DFT-r2SCAN gives MgFe4Rh5 intermetallic (P4/mmm, no. 123) a d ln μ/d ln V of the magnetic moment μ of 0.25 and a bulk modulus B of 187 GPa.